DFT results

With r2SCAN+rVV10, we obtain for the reaction Si-O-H* + AlMe3 → Si-O-AlMe2* + CH4 (next cycle's ligand exchange; following O-H* + SiCl4 → O-SiCl3* + HCl and then O-SiCl3* + H2O → O-SiCl2(OH)* + HCl and then O-SiCl2(OH)* + H2O → O-SiCl(OH)2* + HCl and then O-SiCl(OH)2* + H2O → O-Si(OH)3* + HCl; the grafted Si is bonded to one O of the surface) on α-cristobalite SiO2(101) with 4.9 single silanols per nm² (1.63 nm² cell) (remark: not checked against measurements) a reactant adsorption energy (negative if bound) of -1.24 eV, an energy of reaction ΔE_r (reactants and products both separated) of -2.15 eV, a ΔE_rxn (separated reactants → separated products, best site found) of -2.69 eV, a net energy change for adsorption plus surface reaction, starting from separated reactants and excluding product desorption of -2.28 eV and an energy cost of releasing the product molecule from the surface into the gas phase of 0.14 eV. Calculations on the reaction B(CH3)3(g) → B(CH3)2* + CH3* (dissociative adsorption; the two halves go to the two atoms of one dimer) at whichever two nearby dimer atoms give the lowest path (bare Ge and bare Ge) on clean Ge(001)-(2×1) surface (2.56 nm² cell) with HSE06-D3(BJ)//r2SCAN+rVV10 (remark: not checked against measurements) yield an adsorption energy before reaction (negative if bound) of -0.57 eV and a reaction energy relative to the separated reactants of -1.27 eV.